crystal & system & theory & remark & E_c − E(+1/-1) between the ground-state sites of the two charge states (q = -1: hydride only) [eV] & thermodynamic (+1/-1) level measured downwards from the conduction band minimum, with the site optimized separately for each charge state [eV] \\
\hline
interstitial H in amorphous InGaZnO4 of low density (4.75 g/cm³) & 168-atom sample no. 8 & r2SCAN & a learned potential made the glass; not checked against measurements; the RPA puts such levels lower in energy & -0.89 & -0.70 \\